{"compound": "B3-type GaN with cation-site occupancies of 25% Sr and 25% Sn", "system": "fully relaxed Ga24Sr12Sn12N48 supercell, one special quasi-random structure", "method": "r2SCAN+rVV10", "remark": "not checked against measurements", "unit-cell dimension a [Å]": 4.864}